When RbAg2FeV2O8 [No. 147] is calculated with r²SCAN+U, the spin-spiral wavelength λ is 8 angstrom, the canting angle from collinear alignment of the spin spiral's closest spins that rotate relative to each other is 60 degrees and the spin-spiral rotation angle per unit length is 455 ° per nm.